Calculated properties

Calculations on the point defect Al_Ga in β-gallium oxide (q = 0, 6-coordinate Ga site, point group Cs) with RPBE at r²SCAN's lattice yield a mean distance from Al to 4 O neighbours (for the defect's Al) of 1.902 Å.